monoclinic YTiSi2O7 (C2, No. 5)
functional: r2SCAN+U
E above hull: 0.0 meV per atom
mass density: 3.88 g/cm3

tetragonal BaAu2Si2 (I4/mmm, No. 139)
functional: r²SCAN
5d-projected local density of states at the Fermi level per eV per barium atom: 0.41
5d-projected local density of states at the Fermi level per eV per gold atom: 0.11
3p-projected local density of states at the Fermi level per eV per silicon atom: 0.41

monoclinic Zn2MnSe3 (Cc, No. 9)
functional: r²SCAN
B/G: 2.58
longitudinal acoustic velocity: 4.30 km/s
shear sound velocity: 2.17 km/s
average speed of sound: 2.44 km/s
Debye temperature (ΘD): 253 K
minimum phonon thermal conductivity: 0.59 W/(m·K)

KNaCaMg5Si8O22F2 (C2)
functional: r²SCAN
3p orbital population per K atom (occupied states): 6.0
occupied K 3p band center relative to the valence band maximum: -11.47 eV
3p orbital population per Si atom (occupied states): 0.9
occupied Si 3p band center relative to the valence band maximum: -4.72 eV
2p orbital population per O atom (occupied states): 5.3
occupied O 2p band center relative to the valence band maximum: -2.86 eV

monoclinic Na5EuTaP4 (Cc, No. 9)
functional: r²SCAN
Eu atomic magnetic moment μ(Eu): 6.79 Bohr magnetons
Ta atomic magnetic moment μ(Ta): 0.04 Bohr magnetons

monoclinic ScTiS3 (C2/m, No. 12)
functional: HSE06
size of the largest magnetic moment inside any titanium atomic sphere: 0.75 Bohr magnetons

Ag2HF3 (P-1)
functional: r²SCAN
average electron effective mass: 0.54 m₀

trigonal Sr9Bi3N2 (P-3m1, No. 164)
functional: r2SCAN+rVV10
mean atoms-in-molecules (AIM) basin volume for Sr: 22.3 Å3
mean atoms-in-molecules (AIM) basin volume for Bi: 61.1 Å3
mean atoms-in-molecules (AIM) basin volume for N: 20.5 Å3

monoclinic BaGaPaO5 (C2/c, No. 15)
functional: r²SCAN
formation enthalpy: -3.17 eV/atom

monoclinic Cu2Ge2AsP3 (C2, No. 5)
functional: r²SCAN
real permittivity ε′ at 633 nm: 1.5
imaginary dielectric function ε2(633 nm): 3.0

trigonal Cd2Os(CN)6 (P-31m, No. 162)
functional: r2SCAN shifted to the HSE06 gap
long-wavelength refractive index: 1.99
electronic dielectric constant: 3.95
index of refraction at 589 nm: 2.05
long-wavelength Δn: 0.142
optical anisotropy Δn (589 nm): 0.163
reciprocal dispersive power: 20

hexagonal Ca10Bi3Sb3 (P-62m, No. 189)
functional: r2SCAN+rVV10
modulus of elasticity in shear: 27.5 GPa
Young's modulus: 66.8 GPa
Poisson ratio (ν): 0.21
mass density: 4.63 g/cm3
bulk modulus B: 37.0 GPa
elastic anisotropy (universal index): 0.45